Calculated properties

| Compound | Symmetry | System | Functional | Remark | Result |
|---|---|---|---|---|---|
| SrZrO$_{3}$ perovskite with 2 Sc on Zr sites and 1 oxygen vacancy per 8 f.u. | - | lowest in energy of the configurations tested, no applied stress, space group Pm | PBEsol | not checked against measurements | lowest Γ-point optical phonon frequency (39-atom cell, no LO-TO splitting) 57 cm⁻¹; ω$_{max}$(Γ) (optical modes, 39-atom cell, no LO-TO splitting) 774 cm⁻¹ |
| monoclinic HfO$_{2}$ | - | N-on-O substitution next to a Ba-on-Hf substitution, charge +2, spin 1/2, on the O site with 3 Hf at a mean 2.08 Å, about C1 symmetry, nucleus: N with 2 O at 1.34 to 1.36 Å, 2 Hf at 2.26 to 2.67 Å and 1 Ba at 2.85 Å, part of the defect and with the most spin | PBEsol on HSE06 geometries | - | isotropic hyperfine parameter A$_{iso}$ of ¹⁴N 33.1 MHz; ¹⁴N anisotropic hyperfine constant b (A∥ = a + 2b) 33.5 MHz; ¹⁴N nuclear quadrupole coupling constant 5.04 MHz; spin-up minus spin-down electron count in the atom's Voronoi cell 0.549 electrons |
| bare Ru(0001) | - | surface Ru atom (bonded to 9 Ru, and to O of the adsorbate; 0.1 Å above the adsorbate-free surface's top heavy atom; one of 2 alike) beside intact adsorbed (3-aminopropyl)triethoxysilane, coverage 0.63 per nm² | RPBE ΔSCF on r²SCAN+rVV10 geometries | its lab check passed, but had no case like this | Ru 3d5/2 core-level binding energy relative to E$_{F}$ (calibrated against one experimental peak) 279.75 eV; Ru 3d5/2 CLS relative to the substrate component -0.25 eV |
| gaseous AsH2(NEtMe) | - | name: (ethylmethylamino)arsine | ωB97M-V//ωB97X-D3(BJ) | the ion is at best metastable | As 4p AO contribution to the excess-electron MO (optimized anion) 42 %; N 2p AO contribution to the excess-electron MO (optimized anion) 40 %; H 1s AO contribution to the excess-electron MO (optimized anion) 8 %; portion of the geometry-optimised anion's extra-electron orbital falling outside the shells occupied in the free atoms 5 % |
| alpha-cristobalite SiO$_{2}$ (101) surface carrying 4.9 × 10¹⁴ single silanols/cm² | - | band of the Si-O stretch of OH bonded to Hf and Si (one mode per cell) at the reacting site before the step O-HfCl3* + H2S → O-HfCl2(SH)* + HCl (earlier: HfCl4 binds at O-H and loses Cl as HCl), computational cell 1.6 nm² in area | r²SCAN+rVV10 | such values missed their lab check in r2SCAN+rVV10; less sure, as it couples to atoms that were held | harmonic wavenumber 830 cm⁻¹; harmonic wavenumber with deuterium substituted for hydrogen 808 cm⁻¹ |
| β-Si3N4(0001) with 6.0 NH2 and 6.0 NH per nm² | - | etch step (*N)2SiF2 + HF(g) + H2O(g) → (*N)SiF3 + *NH + H2O(g) (HF breaking the Si-N back bond, with H2O as the proton's relay; once the site has reacted with 1 HF; the site also has a dative bond to *NH2), 1.50 nm² cell | RPBE//r²SCAN+rVV10 | not checked against measurements; a proton is already shared or passed in the adsorbed state | ΔE$_{co}$-ads of the two molecules prior to reaction (negative means binding) -0.55 eV |
| cubic ScAl | No. 221 | vacancy-assisted Cu migration, on the Al sublattice, in a pair with one Al vacancy | PBEsol on r²SCAN geometries | not checked against measurements | vacancy–solute binding energy, positive for attraction -0.02 eV |
| wurtzite GaN | - | S-on-N substitution next to a Mn-on-Ga substitution, net magnetization 3 μB (q = +2), 4 μB (q = +1) | r²SCAN | the pair isn't bound at some charges; such barriers missed their lab check, and real ones can be far lower | non-radiative electron-capture barrier by Marcus theory, starting from charge state +2 1.24 eV; classical barrier to hole trapping by the defect in charge state +1, from configuration-coordinate curves 0.03 eV; hole capture barrier from Marcus theory (initial charge state +1) 0.03 eV |
| single sulfur atom on a pristine suspended single-layer 1H-WSe$_{2}$ membrane | - | at the saddle point for passage through the sheet | r²SCAN+rVV10 | bonds of the sheet break open; the guest pulls one of the sheet's atoms from its place | sheet deformation energy 7.33 eV; total spin moment M$_{s}$ 0.00 μ_B |
| H_i near the SiO$_{2}$/Si$_{0.5}$Ge$_{0.5}$(001) interface, Si$_{0.5}$Ge$_{0.5}$ strained to Si | - | interface 1, 8.6 Å into the Si$_{0.5}$Ge$_{0.5}$, charge-dependent bonding: 1 Ge + 1 Si (q = +1), 1 Si (q = -1) | HSE06 | one site in one model; one charge is only metastable; includes a wider rearrangement of the stack; this method missed its lab check; includes rebonding | mass-weighted atomic displacement on charge capture or emission, ΔQ (0/-1) 23.4 amu^½ Å |
| a-In-Ga-O (cation ratio In:Ga = 1:2) | - | Ga atom (bonded to 4 O; to 5 O without the defect; 1.86 Å from the defect) at an O vacancy (charge 0; the missing O was bonded to 1 In and 2 Ga; nearest metals Ga at 1.6 Å, In at 1.7 Å, Ga at 1.9 Å, Ga at 3.0 Å and Ga at 3.4 Å) | r²SCAN | not checked against measurements; a learned potential made the glass; with the core hole its sign may differ | ΔE$_{B}$(Ga 1s, initial state) with respect to the pristine-film Ga average 0.30 eV; initial-state contribution to the Ga 1s binding energy shift, referenced to the same atom with no defect present 0.65 eV |
| α-Bi$_{2}$Te$_{3}$ | - | Zn-on-Bi substitution, μ$_{i}$ = μ$_{i}$(pure element) for every species | HSE06 | not checked against measurements | E$_{form}$ (E$_{F}$ at midgap) -0.07 eV; defect charge state q (E$_{F}$ at midgap) -1 e; defect formation energy ΔH$_{D}$,q (q = -1, E$_{F}$ = E$_{V}$) 0.36 eV |
| fluorinated wurtzite ZnO(0001), with 5.6 bridging F per nm² | - | recoil ejection of O from the surface, outward normal impulse on the oxygen atom, bound to the surface via 4 zinc neighbors and recessed 1.69 Å from the highest atom, recoil energy 8.959 eV, one trajectory in a 1.08 nm² cell at 0 K | r²SCAN molecular dynamics | - | normal kinetic energy of the O atom at 58.63 fs 0.81 eV; normal kinetic energy of the O atom at 76.62 fs 0.59 eV |
| a-In-Ga-O (In:Ga = 1:5) containing an H_i defect | - | Fermi level at the conduction band edge, relative to ½H$_{2}$ | DD-PBE0 | a learned potential made the glass; the activation energy is too high, to judge by measurements | inter-sample standard deviation of the lowest formation energy plus the long-range migration barrier, charge state +1 0.12 eV |
| beta-Ga2O3 | C2/m | N on O's site next to interstitial H, on the O site with 3 Ga neighbours at a mean 1.87 Å, net spin 0 μB at charge +2 and 1 μB at charge +1, in a metastable form at charge +1 | HISS | a lower electronic state was found; one charge is never the lowest (negative U); the pair isn't bound at some charges; the host also self-traps holes; such barriers missed their lab check, and real ones can be far lower | classical barrier to hole trapping by the defect in charge state +1, from configuration-coordinate curves 0.21 eV |
| wurtzite AlN | P63mc | Mg on Al's site next to a vacancy of N, charge -1, spin 1/2, about Cs symmetry, nucleus: Al with 4 N at 1.88 to 1.89 Å, 3.04 Å from the atom with the most spin | PBEsol on HSE06 geometries | - | spin-up minus spin-down electron count in the atom's Voronoi cell 0.009 electrons |
| gas-phase ligand exchange between GeH$_{4}$ and AlI$_{3}$ to form GeH$_{3}$I and AlHI$_{2}$ | - | - | transition-state theory with Eckart tunneling on CCSD(T)//ωB97X-D3(BJ) | not checked against measurements; its basis overbinds saddles with such heavy atoms, so the barrier is probably too low | common logarithm of the high-pressure limiting rate coefficient in cm³ molecule⁻¹ s⁻¹ at 100 °C -26.2; common logarithm of the high-pressure limiting rate coefficient in cm³ molecule⁻¹ s⁻¹ at 200 °C -23.4; common logarithm of the high-pressure limiting rate coefficient in cm³ molecule⁻¹ s⁻¹ at 300 °C -21.6; common logarithm of the high-pressure limiting rate coefficient in cm³ molecule⁻¹ s⁻¹ at 400 °C -20.3 |
| HfZrO4 | Pc | S on O's site, on the O site with 2 Hf + 1 Zr neighbours at a mean 2.11 Å, net spin 1 μB at charge +1 and 0 μB at charge 0 | r²SCAN | one charge is never the lowest (negative U); such values missed their lab check | 0 K emission peak width (FWHM) for capture of a CBM electron by the +1 charge state 0.48 eV |
| anatase-phase TiO$_{2}$ (space group I41/amd) with 6.25% of the Ti atoms replaced by Ta (1.8×10²¹ cm⁻³) | - | periodic charge-neutral doping, pristine r2SCAN lattice constants, SOC not included | TASK on r²SCAN geometries | not checked against measurements | E$_{F}$ − E$_{C}$ 0.442 eV |
| cleavage of the Hf-O bond in Hf(OSiH$_{3}$)$_{2}$(OH)-OSiH$_{3}$ (a model cluster for Hf silicate) by aqueous H$_{3}$PO$_{4}$ | - | microsolvated by 3 extra waters, 1 mol/L etchant, metal binds the entering ligand first | ωB97M-V/SMD//B3LYP-D4 | this method missed its lab check; the metal has fewer neighbors than in many solids, so may react far more easily than its film; the metal may hold too few waters; ωB97M-V's barriers on metals are below measured ones; forms with a further bridge, which can be much lower, were left out | Gibbs free energy barrier at 25 °C (largest rise from the reactants or any preceding minimum) 57.0 kJ mol⁻¹; decadic logarithm of the Eyring–Polanyi rate per bond in s⁻¹ at 25 °C with etchant at 1 mol dm⁻³ 2.8 |
| COH(ads) → OH(ads) + C(ads) on Ir(100) | - | - | harmonic transition-state theory on rev-vdW-DF2 | this method missed its lab check on barriers | decadic logarithm of the forward rate coefficient in s⁻¹ at 200 °C -1.6; decadic logarithm of the forward rate coefficient in s⁻¹ at 300 °C 0.9; decadic logarithm of the forward rate coefficient in s⁻¹ at 400 °C 2.6; log10(k$_{rev}$/s⁻¹) at 300 °C, per site at unit coverages 0.0 |
| a-Ga-Zn-O (cation ratio Ga:Zn = 1:1) | - | Zn atom (bonded to 5 O; to 4 O without the defect; 2.84 Å from the defect) at interstitial H (charge -1; as a hydroxyl; nearest metals Ga at 2.5 Å, Zn at 2.6 Å, Zn at 2.8 Å, Zn at 2.8 Å and Ga at 3.1 Å) | r²SCAN | such values missed their lab check; a learned potential made the glass; metals trap two of the electrons; includes a lasting rearrangement of the glass; the sign means little, as η is near 1 | ⁶⁷Zn quadrupole coupling constant (C_Q) 22.4 MHz; asymmetry parameter η of the electric field gradient tensor 0.92 |
| initial complex formed between MoH$_{3}$Cl and H$_{2}$ in the gas phase before protolytic cleavage to MoH$_{4}$ and HCl | - | multiplicity = 3 | ωB97X-D3(BJ) | - | H–Cl distance (bond formed in the reaction) 4.16 Å; Mayer bond order of the H–Cl bond formed in the reaction 0.00 |
| gas-phase dissociative ionization e⁻ + SiMe2(OtBu) → SiMe(OtBu) + CH3⁺ + 2 e⁻ | - | - | CCSD(T)//ωB97X-D3(BJ) | not checked against measurements | reaction threshold energy from thermochemistry at 0 K 11.98 eV |
| tetragonal TiAlN$_{2}$ | No. 141 | one Cl atom captured by the Al monovacancy, Cl surrounded by 6 N, 3 Ti and 1 Al, one Ti atom leaving its own site for an Al site | r²SCAN | rough, from a coarse k-mesh | trace of the relaxation volume tensor 13.0 Å3 |
| hydroxylated α-Al$_{2}$O$_{3}$(0001) (15.3 bridging OH/nm²) | - | band of the O-H stretch of OH bonded to two Al (the higher in wavenumber of 2 such; 2 modes per cell) at the reacting site before the step O-H* + HfBr4 → O-HfBr3* + HBr, computational cell 1.4 nm² in area | r²SCAN+rVV10 | not checked against measurements | absolute IR intensity A per cell (E-field perpendicular to the surface) 25 km/mol |
| In$_{2}$O$_{3}$(111) (bixbyite, hydroxylated, bridging OH: 3.4 nm⁻²) | - | surface In atom (bonded to 5 O, and to O of the adsorbate; 1.4 Å below the adsorbate-free surface's top heavy atom; one of 2 alike) beside the adsorbed product of the step O-H* + Ti(OiPr)4 → O-Ti(OiPr)3* + iPrOH, adsorbate coverage of 0.56 per nm² | r²SCAN on r²SCAN+rVV10 geometries | the product may have lower forms | Bader atomic charge q(In) in the electronic ground state 1.94 e; final-state partial charge on In from Bader analysis, including the charge of the core hole 2.37 e; peak-to-peak variation of the initial-state indium 3d5/2 shift among like atoms 0.11 eV |
| gas-phase formation of Ta(NH$_{2}$)$_{3}$I$_{2}$ and HI from Ta(NH$_{2}$)$_{2}$I$_{3}$ and NH$_{3}$ by protonolysis | - | - | ωB97M-V//ωB97X-D3(BJ) | this method missed its lab check on activation energies; the saddle lies below the separated products | activation enthalpy at 298 K relative to the separated reactants on the singlet surface 18.7 kJ mol⁻¹ |
| dissociation of adsorbed (CH3)2NNH2 into adsorbed CH3N(CH2)NH2 and H on I-precovered Mo(110) (5.3 I atoms per nm²) | - | supercell area of 1.12 nm² | rev-vdW-DF2 | the barrier may be too high, as the path starts above the reactants' lowest state | length of the breaking C-H bond in the transition state 1.46 Å; imaginary frequency of the transition state (magnitude, rigid slab) 983 cm⁻¹; net Bader charge of the adsorbate at the transition state -0.31 e; ΔZPE‡ (forward) -0.14 eV |
| gaseous AsH(SiH3) | - | name: hydrido(silyl)arsenic | G0W0@ωB97X-D3(BJ)//ωB97X-D3(BJ) | not checked against measurements | binding energy of occupied level 7, counted from the highest, with levels of like energy grouped 17.4 eV; binding energy of occupied level 8, counted from the highest, with levels of like energy grouped 19.6 eV; binding energy of occupied level 9, counted from the highest, with levels of like energy grouped 20.3 eV |
| additional C atom in a-W$_{4}$N | - | in one cell, at the highest saddle of the easiest endless path, with nearby atoms W 1.94, W 1.96, W 2.22, W 2.28, W 2.30 Å away, without zero-point energy | RPBE on rescaled r²SCAN geometries | not checked against measurements; a cell of the glass isn't fully settled; the settled glass's own saddles weren't calculated, which makes the barrier unsure; for H in metallic glasses such barriers are mostly above the measured ones; a learned potential made the glass | Q$_{perm}$ per atom, from diamond 1.70 eV |
| bare MgO(100) | - | ordered monolayer of the alcohol C18H38O (R-OH → RO* + H*, R = octadecyl, H* on a surface anion), 3.25 molecules per nm², 2 per cell | BEEF-vdW on rev-vdW-DF2 geometries | this kind of calculation missed its lab check; such changes were mostly too negative; protons moved, so the layer isn't quite the equation's product | work function change upon coating (vacuum level shift, no band bending) 0.06 eV |